At the HSE12s level, monoclinic RaNaAgSiS<sub>4</sub> [C2] shows a calculated band gap of 3.17 eV.
According to optB88-vdW, orthorhombic IrPdSi<sub>2</sub>(010) surface [Pmc2<sub>1</sub>] (18.2 Å film) has a work function of 4.41 eV.
According to PET-MAD-S 1.6+D3(BJ) (machine-learned potential), monoclinic In<sub>2</sub>TeSe [P2/m] has a volume of 32.5 Å³/atom.
At the rev-vdW-DF2 level, tungsten substituting for tantalum (site 1 of 2) in hexagonal Ta<sub>4</sub>SnC<sub>2</sub>As [P-6m2] (1 in 16) (remark: doubtful: it includes the strain energy of another functional's geometry) shows a substitution energy of 1.53 eV.
According to MACE-MPA-0 (machine-learned potential), rhombohedral Al<sub>5</sub>PAsSb<sub>3</sub> [R3m] (remark: without LO-TO splitting) has a highest zone-center phonon of 390 cm-1.
At the MS0 level, tetragonal CrIr<sub>2</sub>Rh [I-4m2] shows a density of states within about 0.2 eV of the Fermi level of 0.756 states/eV per atom, a mean Fermi velocity of 4.457 10⁵ m/s, a spin polarisation near the Fermi level of 21.72 % and a largest spin moment on one atom of 1.918 μB.
According to DFT-r2SCAN, tungsten substituting for molybdenum in hexagonal MoNi<sub>5</sub> [P-62m] (1 in 6) has a lattice constant a of 4.364 Å, a lattice constant c of 4.067 Å, a mean distance from the doped site to its 12 nearest neighbours of 2.522 Å and a change in volume per atom of 0.041 %.
According to MEAM (force field), the (001) surface of Ti2Pt3 [Cmcm] (9.2 Å film) has a surface energy of 2.32 J/m2.
At the DFT-r2SCAN level, orthorhombic Cs<sub>4</sub>Pb<sub>2</sub>Cl<sub>4</sub>I<sub>3</sub>Br [Amm2] shows a formation energy of -1.76 eV/atom.
At the DFT-r2SCAN level, bromine substituting for selenium in monoclinic CuIn<sub>2</sub>S<sub>2</sub>Se<sub>2</sub> [C2] (1 in 10) shows a density of states within about 0.4 eV of the Fermi level of 0.610 states/eV per atom.
According to HISS, orthorhombic TaWN<sub>2</sub> [Cmc2<sub>1</sub>] has a density of states within about 0.2 eV of the Fermi level of 0.378 states/eV per atom.
At the DFT-PBEsol level, monoclinic NiWO<sub>4</sub> [P2/c] (remark: not the ground state) shows a magnetic moment of 0.33 μB/atom.